DFT results

- B7As3Sb4 in R3: r²SCAN hole effective mass (harmonic mean over directions) 0.214 m_e
- TaNb4Ru5 in P2/m, +2.4% uniaxial strain along [001]: r²SCAN lattice constant a 6.881 Å, b-axis lattice constant 3.051 Å, lattice constant c 7.638 Å, mass per unit volume 11.03 g/cc, average nearest-neighbour interatomic distance 2.653 Å, minimum first-shell distance around Ta 2.648 Å
- C6H12N2O4 in P-1: MN15 calculated smallest direct gap 6.911 eV, median optical excitation energy 16.37 eV
- HfTa2W8 in C2/m, uniaxially strained by -0.75% along [001]: r²SCAN lattice constant a 16.46 Å, b-axis lattice constant 3.200 Å, lattice constant c 7.156 Å, mass per unit volume 18.36 g/cc, average nearest-neighbour interatomic distance 2.740 Å, minimum first-shell distance around Ta 2.746 Å
- KYFeCl6 in P312: r²SCAN lattice constant a 6.661 Å, lattice constant c 6.813 Å, mass per unit volume 2.515 g/cc, average nearest-neighbour interatomic distance 2.579 Å
- AgPS in Pnma, applied [010]–[100] shear of +1.5%: GGA-PBEsol density of electronic states g(E) within roughly 0.4 eV on either side of the Fermi level 0.070 states/eV per atom, strain energy per atom 0.100 meV atom⁻¹, stress in shear 0.110 GPa
- Nb4CoNi3Si4 in Pm: r²SCAN atomic volume 13.3 Å³ per atom
- NiPtPdCu in F-43m: GGA-PBEsol atomic volume 12.9 Å³ per atom
- Ta6W5Nb in Immm: GGA-PBEsol ΔE_f -0.08 eV/atom
- Rb2AgAuCl5F in Fmm2: HSE mass per unit volume 3.901 g/cc, average nearest-neighbour interatomic distance 2.506 Å, lattice constant a 10.34 Å, b-axis lattice constant 11.34 Å, lattice constant c 9.752 Å, ⟨d⟩ from the Rb site to its 12 NNs 3.729 Å
- Hf6RhGa2 in P-62m: SevenNet-0 (machine-learned potential) lowest zone-center optical phonon frequency (negative if imaginary) 46.41 1/cm
- LaNiNb2O7I in P4/mmm: r²SCAN atomic volume 14.8 Å³ per atom
- β-USi2 in P6/mmm, +3% biaxial strain in the (10-10) plane, other dimensions held: r²SCAN (remark: doubtful: the cell isn't fully relaxed) magnetic moment 0.76 μB per atom
- KTlMnSnI6 in R3: HSE magnetic moment 0.50 μB per atom
- Zr2ScN in P6_3/mmc: r²SCAN (remark: doubtful: it includes the strain energy of another functional's geometry) ΔE_f -0.97 eV/atom
- rhombohedral lanthanum ferrite, uniaxially strained by +2% along [11-20]: r²SCAN (remark: doubtful: the cells may differ in a second way, such as a distortion that only some of them made, so their differences needn't come from the stated change) calculated band gap E_g 0.00 eV
- Ag3Cu2NiIn2 in R3m, under an applied pressure of 15 GPa: r²SCAN atomic volume 14.4 Å³ per atom
- MgAuP in P63/mmc: vdW-DF2 density of electronic states g(E) within roughly 0.2 eV on either side of the Fermi level 0.259 states/eV per atom
- InMnGaCl6 in P312, in the ferromagnetic phase: mBEEF ΔE_f -1.28 eV/atom
- TaCo4Cu in F-43m, +1.5% biaxial strain parallel to (001): EAM (force field) strain energy per atom 3.446 meV atom⁻¹, avg. in-plane stress (+ = tension) 2.914 GPa
- AuAgPdSn in Ama2: r²SCAN density of electronic states g(E) within roughly 0.2 eV on either side of the Fermi level 0.371 states/eV per atom
- Ti4CuRh in P4/mmm: SevenNet-0 (machine-learned potential) elastic constant C44 30.25 GPa, ν_VRH 0.407, longitudinal wave velocity of the polycrystalline aggregate 5.279 km s⁻¹, v_t (polycrystal) 2.086 km s⁻¹, Debye temperature from elastic constants 281.4 K
- Fe2S3N in Cc: r²SCAN density of electronic states g(E) within roughly 0.4 eV on either side of the Fermi level 0.183 states/eV per atom, DOS spin polarization near E_F -67.07 %, largest atomic spin magnetic moment 0.480 Bohr magnetons, energy per atom referenced to the Pm atomic arrangement -21.23 meV atom⁻¹
- Ca2MgNi4Ga3 in P-4m2: r²SCAN-L (remark: doubtful: it includes the strain energy of another functional's geometry) ΔE_f -0.38 eV/atom
- Co3Pd2Pt3 in P3m1: HSE03 magnetic moment 1.01 μB per atom
- Ga2Si2O7 in C2/m: TPSS atomic volume 10.6 Å³ per atom
- Cu2HgSiS2TeSe in P1, -4.5% biaxial strain in (001), no Poisson relaxation: HSE electron band mass 0.18 m_e
- Fe4PtPd in F-43m, moments at tetrahedral angles: GGA-PBEsol density of electronic states g(E) within roughly 0.2 eV on either side of the Fermi level 1.181 states/eV per atom, largest atomic spin magnetic moment 2.077 Bohr magnetons, ΔE vs. the FM-start solution 191.5 meV per Fe atom
- Ge4Sn2S3Te3 in P3m1: PET-MAD-S 1.6 (machine-learned potential) atomic volume 26.3 Å³ per atom
- SiGeO4 in I-4: LMBJ electron band mass 0.75 m_e
- SnC8Si3 in P3m1: r²SCAN density of electronic states g(E) within roughly 0.4 eV on either side of the Fermi level 0.092 states/eV per atom
- B2CS in I-42d: HSE ΔE_f -0.23 eV/atom